1. clean Pt(111), one impact of a neutral 4 eV Xe atom, incident at 45° from the normal, on a line that passes 0.44 Å from Pt at the top and 1.89 Å from Pt at the top, slab at 0 K: r2SCAN molecular dynamics (remark: not checked against measurements; one trajectory, not a mean) final count N_broken of broken slab bonds 0.00